{"compound": "GeSnO4", "space_group": "P-3m1, no. 164", "system": "under 2 GPa pressure", "method": "GGA-PBE", "volume per atom [Å³/atom]": 24.5}